{"formula": "amorphous HfO2 with 6.7 OH per nm²", "case": "C atom (in C12H33HfN4; bonded to 2 H, N and C; C-N 1.48 Å, C-C 1.51 Å) of reacted Hf(NEtMe)4 (turned into C12H33HfN4 (with H from the slab, on O)), coverage 0.42 per nm²", "xc": "r²SCAN+rVV10", "remark": "one small patch, and a learned potential made the glass; other products may be lower", "shortest bond length C-H [Å]": 1.09, "longest bond length C-H [Å]": 1.10, "height above the adsorbate-free surface's top heavy atom [Å]": 1.2}
{"formula": "hydroxylated anatase TiO₂(001) surface (4.7 terminal OH/nm²)", "case": "C atom (bonded to 2 H and 2 C; one of 2 alike) of intact adsorbed BuPO3H2, surface coverage 0.78 nm⁻²", "xc": "r²SCAN+rVV10", "remark": "the real surface's full reconstruction is left out", "shortest bond length C-H [Å]": 1.09, "longest bond length C-H [Å]": 1.10, "shortest bond length C-C [Å]": 1.52, "longest bond length C-C [Å]": 1.53, "height above the adsorbate-free surface's top heavy atom [Å]": 3.1}